| crystal | theory | remark | E_seg relative to the same defect in bulk IrAl (negative = bound) [eV] |
|---|---|---|---|
| diffusion of the interstitial N along the Σ3 (112)[1-10] symmetric tilt grain boundary in CsCl-type IrAl | PBEsol | not checked against measurements | -1.74 |